First-principles data

[r2SCAN+rVV10] α-cristobalite SiO₂(101) with a single-silanol density of 4.9 nm⁻², band of the O-H stretch of OH bonded to Si (one mode per cell) at the reacting site before the step Sn-O-H* + HfCl4 → Sn-O-HfCl3* + HCl (earlier: SnCl4 binds at O-H and loses Cl as HCl, then H2O replaces the grafted group's Cl with OH, releasing HCl (three times)), cell covering 1.6 square nanometres (remark: such values missed their lab check in r2SCAN+rVV10): harm. freq. = 3800 1/cm, anharmonicity-corrected wavenumber (Morse model) = 3613 1/cm, harmonic freq. (deuterated, H → D) = 2767 1/cm
[r2SCAN+rVV10] β-Si₃N₄(0001) with 6.0 NH₂/nm² and 6.0 NH/nm², band of the Si-N stretch of NH2 bonded to Si (mixed with the motion of the slab's own bonds; 7 modes per cell) at the reacting site before the step N-H* + HfI4 → N-HfI3* + HI, cell covering 1.5 square nanometres (remark: such values missed their lab check in r2SCAN+rVV10): harmonic freq. (intensity-weighted avg.) = 834 1/cm, harmonic freq. (deuterated, H → D) = 789 1/cm